Computed values

compound & symmetry & case & functional & remark & result \\
\hline
pyrochlore Sc2Si2O7 & Fd-3m & -3% biaxial strain in the (111) plane & MACE-MPA-0 (machine-learned potential) & - & E(ε) − E(0) 22.75 meV per atom; mean in-plane stress (negative in compression) -13.34 GPa \\
CdZnSe$_{2}$ & P-4m2 & (001)-plane biaxial strain: -2% & SevenNet-l3i5 (machine-learned potential) & - & E(ε) − E(0) 3.322 meV per atom; mean in-plane stress (negative in compression) -1.009 GPa \\
epsilon-In$_{2}$S$_{3}$ & - & [0001]–[1-100] shear strain: +4.5% & PET-OMAD-S (machine-learned potential) & - & E(ε) − E(0) 2.780 meV per atom; tangential stress 0.908 GPa \\
SrO$_{2}$ & Immm & under uniaxial strain of +1% in the [100] direction & DFT-LDA & - & E(ε) − E(0) 0.421 meV per atom; axial stress under uniaxial loading (tensile positive) 0.938 GPa \\
33R-SiC & R3m & -0.5% biaxial strain in the (11-20) plane & PET-OMat-S (machine-learned potential) & - & E(ε) − E(0) 0.922 meV per atom; mean in-plane stress (negative in compression) -2.775 GPa \\
Sb2S2Se & R-3m & -2.25% biaxial strain in the (0001) plane, other dimensions held & DFT-LDA & doubtful: it relaxed to a cell whose proportions differ from the given one's by over 8% & E(ε) − E(0) 11.09 meV per atom; mean in-plane stress (negative in compression) -3.473 GPa \\
hexagonal-diamond Ge & P63/mmc & +4.5% shear strain between [0001] and [11-20] & MACE-MPA-0+D3(BJ) (machine-learned potential) & - & E(ε) − E(0) 6.039 meV per atom; tangential stress 1.852 GPa \\
TaMo$_{3}$ & Immm & [010]–[001] shear strain: +4.5% & MACE-MPA-0 (machine-learned potential) & - & E(ε) − E(0) 17.14 meV per atom; tangential stress 7.337 GPa \\
Ca$_{2}$Co$_{2}$BSi & Immm & (100)-plane biaxial strain: -3% & DFT (PBEsol) & doubtful & E(ε) − E(0) 14.50 meV per atom \\
GaAlN$_{2}$ & Pmmn & [010]–[001] shear strain: +3% & DFT (PBEsol) & - & E(ε) − E(0) 6.367 meV per atom; tangential stress 7.679 GPa \\
MgCd$_{2}$Be$_{2}$Te$_{5}$ & I-4m2 & [001]–[110] shear strain: +2.25% & r2SCAN meta-GGA & - & E(ε) − E(0) 1.076 meV per atom; tangential stress 0.516 GPa \\
Ruddlesden–Popper Sr$_{3}$Ti$_{2}$O$_{7}$ & I4/mmm & (001)-plane biaxial strain: -0.8% & DFT (PBEsol) & - & E(ε) − E(0) 1.632 meV per atom; mean in-plane stress (negative in compression) -2.614 GPa \\
Mg3Zn4O7 & R3m & +3% biaxial strain in the (0001) plane, other dimensions held & r2SCAN meta-GGA & - & E(ε) − E(0) 20.63 meV per atom; mean in-plane stress (negative in compression) 8.780 GPa \\
GeSi$_{3}$ & P-6m2 & (0001)-plane biaxial strain: -3% & PET-MAD-S 1.6 (machine-learned potential) & - & E(ε) − E(0) 25.05 meV per atom; mean in-plane stress (negative in compression) -6.778 GPa \\
CsTlO$_{2}$ & R-3m & (0001)-plane biaxial strain: -1.5% & DFT-LDA & - & E(ε) − E(0) 4.791 meV per atom; mean in-plane stress (negative in compression) -3.033 GPa \\
Ti$_{6}$O & P-31m & under uniaxial strain of +2.4% in the [0001] direction & GFN1-xTB (tight binding) & - & E(ε) − E(0) 5.652 meV per atom; axial stress under uniaxial loading (tensile positive) 4.000 GPa \\
Hg$_{3}$ZnS$_{2}$Te$_{2}$ & Pmm2 & (001)-plane biaxial strain: +2.4% & DFT (PBEsol) & - & E(ε) − E(0) 4.585 meV per atom; mean in-plane stress (negative in compression) 1.080 GPa \\
CdSnGeZnO4 & Pm & +1.5% shear strain between [010] and [001] & r2SCAN meta-GGA & - & E(ε) − E(0) 0.210 meV per atom; tangential stress 0.307 GPa \\
IrSbP & P21/c & +1.5% biaxial strain in the (001) plane & SevenNet-0 (machine-learned potential) & - & E(ε) − E(0) 3.754 meV per atom; mean in-plane stress (negative in compression) 2.099 GPa \\
wurtzite MgSe & - & (11-20)-plane biaxial strain: +0.75% & r²SCAN+rVV10 & - & E(ε) − E(0) 0.662 meV per atom; mean in-plane stress (negative in compression) 0.547 GPa \\
Hf$_{2}$GaN & P6$_{3}$/mmc & +1.5% uniaxial deformation along [1-100], cell otherwise fixed & DFT (PBEsol) & - & E(ε) − E(0) 3.201 meV per atom; axial stress under uniaxial loading (tensile positive) 4.464 GPa \\
GaAl$_{2}$P$_{3}$ & P3m1 & under uniaxial strain of -1.6% in the [0001] direction & GFN1-xTB (tight binding) & - & E(ε) − E(0) 1.952 meV per atom; axial stress under uniaxial loading (tensile positive) -1.881 GPa \\
Cu$_{2}$ZnSnS$_{4}$ & I-42m & under uniaxial strain of +2.25% in the [100] direction & DFT-LDA & - & E(ε) − E(0) 1.694 meV per atom; axial stress under uniaxial loading (tensile positive) 1.314 GPa \\
AcLaTl$_{2}$Se$_{2}$S$_{2}$ & P2/m & [010]–[100] shear strain: +0.75% & SevenNet-l3i5 (machine-learned potential) & - & E(ε) − E(0) 0.112 meV per atom; tangential stress 0.148 GPa \\